DFT results

moskvinite YNa2KSi6O15, at a temperature of 600 K by r²SCAN -> heat capacity weighted anharmonic linewidth percent of frequency 4.8